| crystal | space group | system | theory | remark | result |
|---|---|---|---|---|---|
| calcium stannate | R$\bar{3}$, #148 | tin-site iron (Fe$_{\mathrm{Sn}}$), 1 in 8 | HSE | - | calculated energy of the lowest unoccupied state relative to the highest occupied state 0.000 eV; total magnetization of the cell 4 μB; maximum local spin moment 3.759 μB |
| ordered In$_{0.5}$Ga$_{0.5}$S$_{0.5}$Te$_{0.5}$ | Pm, #6 | neutral vacancy on the indium sublattice (V$_{\mathrm{In}}$) (next to 1 In and 3 Te), 32-atom cell | r²SCAN | doubtful | calculated widest DOS gap near the Fermi level E$_F$ 0.365 eV |
| Ba$_2$YAg$_3$Bi$_4$ | P$\bar{4}$m2, #115 | neutral bismuth antisite on the silver site (Bi$_{\mathrm{Ag}}$) (4-fold site), 30-atom cell, from the pure elements | r²SCAN | - | E$_f$ -0.1 eV |
| Sc$_4$TaS$_2$ | Cmcm, #63 | - | rev-vdW-DF2 | - | calculated bandgap 0.0 eV |
| Be2H3BO5 | P1 | sheet, 3 layers | HSE12s | - | calculated bandgap 0.0 eV |
| Ca2MnO3 | P-3m1 | Bi substituting for Mn, 1 in 4 | DD-RSH-CAM | doubtful | total magnetization of the cell 14.02 μB |
| AgSnBi (110) surface | I4mm, #107 | 11.9 Å film | r²SCAN | - | surface energy σ 0.3 J m-2 |
| Zr$_5$Ti$_4$Ir$_4$ | I4/m, #87 | - | GGA-PBEsol | - | E$_{form}$ -0.6 eV per atom |
| Pt4CuGa | C2/m | (110) surface, 10.8 Å film | HSE | - | WF 4.8 eV |
| CrPt$_2$Al | P4/mmm, #123 | - | LDA | - | D(E) averaged from about 0.4 eV below to about 0.4 eV above E$_F$ 0.663 states/eV per atom; spin polarization near E$_F$ 43.65 %; maximum local spin moment 3.062 μB |
| Sc$_5$IrPt$_4$ | P4/mmm, #123 | - | BEEF-vdW | doubtful: it includes the strain energy of another functional's geometry | E$_{form}$ -1.2 eV per atom |
| Rh$_2$PtSn | P4/mmm, #123 | neutral vacancy on the platinum sublattice (V$_{\mathrm{Pt}}$), 32-atom cell | GGA-PBEsol | - | D(E) averaged from about 0.4 eV below to about 0.4 eV above E$_F$ 0.892 states/eV per atom |